1. Sr4TaVN2O6 (space group Amm2): r²SCAN onset of strong absorption (10 per μm) 2.679 eV, reflectance at 589 nm 19.84 %, refractive index at 589 nm 2.591, extinction coefficient at 589 nm 0.183, refractive index at 193 nm 1.984, extinction coefficient at 193 nm 1.158